Calculated properties

monoclinic GaHg2CuTe3S in Cm, under biaxial strain of +2.4% in the (001) plane by r²SCAN -> lowest Γ-point phonon frequency excluding acoustic modes (imaginary reported as negative) 31.89 1/cm